compound	symmetry	case	method	remark	harmonic average of the effective mass of holes over crystal directions [m₀]
monoclinic CdHgCl$_2$Br$_2$	P2$_1$/m, #11	-0.8% uniaxial strain along [010]	vdW-DF2	doubtful	1.167